[r2SCAN+rVV10] freestanding HfO2 membrane with (112) faces and 3 cation layers, derived from the tetragonal P42/nmc polymorph, indices defined for lattice constants 3.6, 3.6, 5.2 Å, nothing adsorbed, not allowed to lower its symmetry (remark: not checked against measurements; keeps its phase only while its symmetry is held): specific surface energy (mean of both faces) = 2.2 J m-2, E − E(bulk monoclinic P21/c) = 1814.1 meV per cation, excess energy over the most stable geometry identified for the same slab = 282 meV per cation, absolute electrostatic potential energy difference between the vacuum regions on either side of the slab = 0.00 eV
[LAK on r2SCAN geometries] N-site-doped GaN (P63mc, [O]/([O]+[N]) = 6.25%, N_O = 2.7×10²¹ cm⁻³), periodic dopants in charge state q = 0, undoped lattice parameters from r2SCAN, w/o SOC (remark: the same calculation in HSE06 missed its lab check): optical effective mass of the conduction electrons = 0.600 m_e, ω_p (unscreened) = 2.51 eV
[r2SCAN-D4//ωB97X-D3(BJ)] gas-phase dissociative electron attachment e⁻ + Zr(NH2)3(NMe2) → Zr(NH2)2(NMe2)⁻ + NH2 (remark: not checked against measurements): thermodynamic threshold (T = 0 K) = 3.98 eV
[r2SCAN on HSE06 geometries] sapphire (Al2O3), V_{Al} defect, charge +1, spin 1, about C1 symmetry, nucleus: Al with 6 O at 1.84 to 1.96 Å, 1.91 Å from the atom with the most spin (remark: the state is in doubt; the isotropic part lacks core polarization): a_iso(²⁷Al) = -9.10 MHz, ²⁷Al anisotropic hyperfine constant b (A∥ = a + 2b) = 0.56 MHz